Simulation summary

DFT-r2SCAN run on Ag2PdPtS4 in Pbam, (110) surface (remark: may be polar) finished: surface energy = 0.63 J/m^2
r²SCAN+U run on triclinic SnNiGe2O7 in P1 finished: rigidity modulus = 61 GPa, Young modulus = 155 GPa